{"formula": "Fe5Co6Ga(001) slab", "sg": "Immm, orthorhombic", "case": "17.9 Å thick", "xc": "PBEsol", "net magnetic moment [μB/atom]": 1.90}
{"formula": "BaScAuTe3", "sg": "P21/m", "case": "(110) surface, 11.5 Å film", "xc": "PBEsol", "calculated band gap [eV]": 0.82}
{"formula": "K2MnI2Cl4", "sg": "I4/mmm, tetragonal", "xc": "HSE06", "formation energy [eV/atom]": -1.32}
{"formula": "Sc6BSe5", "sg": "C2/m, monoclinic", "case": "S-for-Se substitution (S_Se) (site 3 of 3), 1 of 15 replaced", "xc": "r2SCAN+rVV10", "density of states within about 0.4 eV of the Fermi level [states/eV per atom]": 0.419}
{"formula": "Ba5Se4Te(100) slab", "sg": "Immm, orthorhombic", "case": "9.4 Å thick", "xc": "BEEF-vdW", "calculated band gap [eV]": 1.72}
{"formula": "BeZnS2(010) slab", "sg": "Cm, monoclinic", "case": "5.4 Å thick", "xc": "HSE06", "electron affinity [eV]": 3.47}
{"formula": "MnFe4Ni5(110) slab", "sg": "P4/m, tetragonal", "case": "3.9 Å thick", "xc": "MEAM (force field)", "surface energy [J/m2]": 2.17}
{"formula": "Mo3Si4Ge2", "sg": "C2, monoclinic", "xc": "vdW-DF3-opt1", "energy of mixing from MoSi2 and MoGe2 in the P6222 structure [meV/atom]": 23.16}
{"formula": "YRuCo2Ga4(10-10) slab", "sg": "R-3m, rhombohedral", "case": "3.5 Å thick", "xc": "LDA", "remark": "doubtful: it includes the strain energy of another functional's geometry", "surface energy [J/m2]": 2.00}
{"formula": "Sc4SbTe3(100) slab", "sg": "I4/mmm, tetragonal", "case": "14.5 Å thick", "xc": "PBEsol", "density of states within about 0.2 eV of the Fermi level [states/eV per atom]": 0.610}
{"formula": "YAl", "case": "(001)-oriented film, thickness t ≈ 11 Å", "xc": "MGGAC", "density of states within about 0.2 eV of the Fermi level [states/eV per atom]": 0.691}
{"formula": "Zn2In3(100) slab", "sg": "P4/mbm, tetragonal", "case": "14.4 Å thick", "xc": "HSE06", "remark": "doubtful: it includes the strain energy of another functional's geometry", "surface energy [J/m2]": 0.50}
{"formula": "Hf3S4Te2", "sg": "P-3m1", "case": "neutral Te-on-Hf antisite (3-fold site), 36-atom cell, from the pure elements", "xc": "r²SCAN", "remark": "doubtful: it includes the strain energy of another functional's geometry", "formation energy [eV]": 4.77}
{"formula": "YTaN2(010) slab", "sg": "Pnma, orthorhombic", "case": "6.4 Å thick", "xc": "r2SCAN+SOC", "remark": "doubtful: it includes the strain energy of another functional's geometry", "surface energy [J/m2]": 2.09}
{"formula": "RbSrCl3(001) slab", "sg": "Pnma, orthorhombic", "case": "15.2 Å thick", "xc": "HSE06", "ionization energy [eV]": 7.69}
{"formula": "Cu2Sn3", "case": "(0001)-oriented film, thickness ≈ 8 Å, Au substituted for the outermost Cu", "xc": "HSE06", "calculated band gap [eV]": 0.00}
{"formula": "HfTe5", "case": "sheet", "xc": "LDA", "remark": "doubtful", "electron affinity [eV]": 4.72}
{"formula": "hawleyite (CdS)", "case": "C-for-S substitution (C_S), 1 of 16 replaced", "xc": "LDA", "net spin moment of the cell [μB]": 2, "largest spin moment on one atom [μB]": 1.013}
{"formula": "NaCuZr2F11", "sg": "P-1, triclinic", "case": "neutral F vacancy (V_F) (site 5 of 6), 30-site supercell", "xc": "r2SCAN0", "calculated gap between filled and empty levels [eV]": 0.681, "net spin moment of the cell [μB]": 1, "largest spin moment on one atom [μB]": 0.490}
{"formula": "ZrGe2O6(10-11) slab", "sg": "P-31m, trigonal", "case": "12.4 Å thick", "xc": "HSEsol", "calculated band gap [eV]": 4.96}
{"formula": "Ge5Si3C6", "sg": "Cm, monoclinic", "case": "As-for-Si substitution (As_Si) (site 3 of 3), 1 of 9 replaced", "xc": "HSEsol", "density of states within about 0.4 eV of the Fermi level [states/eV per atom]": 0.126}
{"formula": "ScAgGe", "sg": "P-6m2", "case": "(11-20) surface, 8.6 Å film", "xc": "PBEsol", "work function [eV]": 4.30}
{"formula": "Ti2V2CN3", "sg": "R-3m", "case": "(11-20) surface, 5.9 Å film", "xc": "MACE-MPA-0 (machine-learned potential)", "surface energy [J/m2]": 2.19}
{"formula": "Ru3Pt5", "sg": "P4/mmm", "case": "(110) surface, 5.8 Å film", "xc": "HSE06", "work function [eV]": 5.25}
{"formula": "Fe2AlB2", "sg": "Cmmm", "case": "Mn substituting for Fe, 1 in 10", "xc": "HSE06", "remark": "doubtful", "substitution energy [eV]": 0.39}
{"formula": "MgGa2SnN4", "sg": "I-42m, tetragonal", "case": "Ge-for-Sn substitution (Ge_Sn), 1 of 4 replaced", "xc": "r²SCAN", "lattice constant a [Å]": 4.632, "lattice constant c [Å]": 9.203, "mean distance from the doped site to its 4 nearest neighbours [Å]": 1.888, "change in volume per atom [%]": -2.093}
{"formula": "TaNi2Te3", "sg": "P2_1/m, monoclinic", "xc": "MS1", "remark": "doubtful: it includes the strain energy of another functional's geometry", "formation energy [eV/atom]": -0.36}
{"formula": "LiH3O2", "sg": "C2/m", "case": "neutral H vacancy (site 1 of 2), 48-atom cell, from the pure elements", "xc": "r2SCAN+D4", "remark": "doubtful: it includes the strain energy of another functional's geometry", "formation energy [eV]": 3.08}
{"formula": "YNiZn11", "sg": "P-1, triclinic", "case": "neutral Ni-on-Zn antisite defect (Ni_Zn) (next to 1 Ni, 2 Y and 9 Zn), 26-atom supercell, referenced to the pure elements", "xc": "r²SCAN", "formation energy [eV]": -0.05}
{"formula": "cubic BP", "case": "Br-for-P substitution (Br_P), 1 of 27 replaced", "xc": "r²SCAN", "remark": "doubtful: the moment doesn't fit the electron count, so bands are partly filled on this k-mesh", "calculated widest gap near the Fermi level [eV]": 0.658, "calculated gap between filled and empty levels [eV]": 0.000, "measured": "undoped BP (zincblende, F-43m): band gap 2.1 eV (300 K)"}
{"formula": "PbClBr(001) slab", "sg": "Pnma, orthorhombic", "case": "13.7 Å thick", "xc": "HISS", "electron affinity [eV]": 3.48}
{"formula": "CuIn2AsTe2", "sg": "I-4m2, tetragonal", "xc": "GAM", "remark": "doubtful: it includes the strain energy of another functional's geometry", "formation energy [eV/atom]": -0.12}